* Ga3Se2S, atomically thin sheet: PBE calculated minimum vertical band gap 2.072 eV
* Ba2ScTaO6 [P4/mmm]: PBE a 4.139 Å, c-axis lattice parameter 8.423 Å, mass per unit volume 6.865 g cm⁻³, mean nearest-neighbor separation 2.190 Å
* LiZnN [F-43m]: PBE (remark: without LO-TO splitting) highest phonon wavenumber at q = 0 (without LO–TO splitting) 463 1/cm
* ordered W0.5Mo0.5Se2 [P-6m2], +2% biaxial strain parallel to (0001): PET-MAD-S 1.6+D3(BJ) (machine-learned potential) average volume per atom 21.5 Å³ per atom
* TaSi5C6 [P3m1]: r2SCAN formation energy from the elements -0.22 eV atom⁻¹
* HfWO4 [Pc]: PBEsol average volume per atom 10.8 Å³ per atom
* HfSi3O8 [P-4]: optB86b-vdW (remark: doubtful: it includes the strain energy of another functional's geometry) formation energy from the elements -3.00 eV atom⁻¹
* TiCr3N4 [Pm-3m]: PET-OMat-S (machine-learned potential) (remark: not the ground state) average volume per atom 9.0 Å³ per atom
* ordered W0.5Mo0.5O3 [Fm-3m], +2.4% biaxial strain parallel to (001): PBEsol average volume per atom 14.3 Å³ per atom
* Mg2CdZn3Se6 [P3m1], -0.5% biaxial strain parallel to (11-20): WC hole effective mass (harmonic mean over directions) 0.408 m0, E_strained − E_unstrained 0.313 meV atom⁻¹, half-trace of the in-plane stress tensor (compression negative) -0.400 GPa
* AgSbPCl [Amm2], pressurized to 4.5 GPa: LDA average volume per atom 19.5 Å³ per atom
* eta-AuSn4 [Ccce], +1% (001) biaxial strain, out-of-plane dimension fixed: WC D(E) averaged from about 0.2 eV below to about 0.2 eV above E_F 0.469 states/eV per atom
* AuPb4 [Ccce], +1.8% shear strain between [100] and [001]: PBEsol mean nearest-neighbor separation 2.934 Å, shortest bond length from Au to its first coordination sphere 2.926 Å, longest Au bond length in the first coordination shell 3.009 Å
* Ta3VO8 [Cmmm]: PBE D(E) averaged from about 0.4 eV below to about 0.4 eV above E_F 0.388 states/eV per atom, DOS spin polarization near E_F 24.79 %, largest local spin magnetic moment μ_spin 2.232 μB
* InGaAl2O6 [R32], R32 order with 100% unlike pairs: PBEsol+D3(BJ) (remark: doubtful) hole effective mass (harmonic mean over directions) 2.946 m0
* ordered HgS0.8Se0.2 [R3m]: PBE mass per unit volume 7.239 g cm⁻³, mean nearest-neighbor separation 2.607 Å, a 4.279 Å, c-axis lattice parameter 52.51 Å, avg. NN distance at the Hg site (4 neighbors) 2.623 Å
* cubic InN, +3% (111) biaxial strain, out-of-plane dimension fixed: GFN1-xTB (tight binding) lowest optical-branch frequency at the BZ center (negative for an imaginary mode) 395.2 1/cm
* MgAg5Cd4 [P4/mmm], -3% biaxial strain in the (110) plane, other dimensions held: PBE D(E) averaged from about 0.2 eV below to about 0.2 eV above E_F 0.239 states/eV per atom
* MnFeNi [P3m1], ε_[0001] = -0.75%, uniaxial: PBE D(E) averaged from about 0.2 eV below to about 0.2 eV above E_F 1.263 states/eV per atom, avg. Fermi velocity v_F 2.813 10⁵ m/s, E_strained − E_unstrained 1.023 meV atom⁻¹, tension-positive uniaxial stress -4.276 GPa
* Nb2As3 [C2/m]: SevenNet-l3i5 (machine-learned potential) bulk modulus K 93 GPa
* half-Heusler IrMnSb [F-43m], +2.4% uniaxial strain along [001], other dimensions held: MACE-MPA-0 (machine-learned potential) E_strained − E_unstrained 5.781 meV atom⁻¹, tension-positive uniaxial stress 3.922 GPa
* ordered Ge0.25Si0.75O2 [C2]: PBEsol a 7.102 Å, b-axis length 7.097 Å, c-axis lattice parameter 6.998 Å, mass per unit volume 2.682 g cm⁻³, mean nearest-neighbor separation 1.632 Å, lattice parameter β (conventional cell) 90.27 °
* NbMoN2 [P-3m1]: PET-MAD-S 1.6 (machine-learned potential) average volume per atom 10.4 Å³ per atom
* Pt2NiCuAl4 [Amm2]: PBE longest Pt bond length in the first coordination shell 3.087 Å